boron nitride in P-6m2, sheet, 1-layer slab
functional: rev-vdW-DF2
cleavage energy E<sub>cl</sub>: 0.3 J/m²

ordered BiBr<sub>1.5</sub>I<sub>1.5</sub> in Cm, sheet, 1-layer slab
functional: PBE+D3(BJ)
cleavage energy E<sub>cl</sub>: 0.2 J/m²